Simulation summary

HfOI2 (R3m), pressure: 0.5 GPa
functional: r2SCAN+D3(BJ)
onset of strong absorption (10 per μm): 2.971 eV
reflectance at 589 nm: 23.94 %
refractive index at 589 nm: 2.910
extinction coefficient at 589 nm: 0.122
refractive index at 193 nm: 2.112
extinction coefficient at 193 nm: 1.346